{"compound": "Zr2VW3Si3", "space_group": "Amm2, No. 38", "method": "DFT (r2SCAN)", "mean distance from V to its 11 nearest neighbours [Å]": 2.809}
{"compound": "ZrV2W3Si3", "space_group": "Amm2, No. 38", "method": "DFT (r2SCAN)", "mean distance from V to its 11 nearest neighbours [Å]": 2.784}